Simulation summary

With HSE06@PBE, we obtain for orthorhombic As1 Ga6 P5 [Pmm2] (+1.6% (100) biaxial strain) a theoretical Eg (direct) of 1.741 eV. Calculations on WMoSe2Te2 [P-6m2] (-0.5% biaxial strain in the (0001) plane) with PBE+D3(BJ) yield a volume of 21.7 Å³/atom.